Computed values

crystal & case & functional & remark & result \\
\hline
iodine-passivated Si(100)-2×1 surface with one iodine atom on each dimer atom & etch step (*Si)2(*SiI)SiI + HI(g) → (*Si)(*SiI)SiI2 + *SiH (HI breaking the Si-Si back bond), 1.18 nm² cell & HSE06-D3(BJ)//r²SCAN+rVV10 with a ωB97M-V cluster correction & not checked against measurements; includes the strain of a crowded layer & adsorption energy E$_{ads}$ before reaction (negative = exothermic) -0.24 eV; relative energy of the product (separated reactants = 0) 1.08 eV \\
bare β-Si3N4(0001) & reaction Hf(NEtMe)4 → Hf(NEtMe)3* + NEtMe* (dissociative adsorption), 1.50 nm² cell & rev-vdW-DF2//r²SCAN+rVV10 & not checked against measurements & E$_{ads}$ before reaction (negative = bound) -5.48 eV; energy of the product at the best site found, relative to the separated reactants -5.84 eV \\
clean Ge(100) p(2×2) with asymmetric dimers & etch step CH3F(g) → CH3 (on 1 Ge) + F (on 1 Ge) (CH3F breaking its C-F bond), 1.28 nm² cell & RPBE//r²SCAN+rVV10 & not checked against measurements & E$_{ads}$ before reaction (negative = bound) 0.12 eV; energy of reaction, separated reactants to product -1.61 eV \\
stepped 4H-SiC(000$\bar{1}$) surface with bilayer steps, H-terminated except at the reaction site & reaction C2H4(g) → C2H4* (addition to dangling bonds; one C atom bonds to each site) at an atom of a step's edge and a top atom bonded to it (bare Si and bare C), 2.62 nm² cell & HSE06-D3(BJ)//r²SCAN+rVV10 & not checked against measurements & E$_{ads}$ before reaction (negative = bound) -0.43 eV; product energy referenced to the separated reactants -2.62 eV \\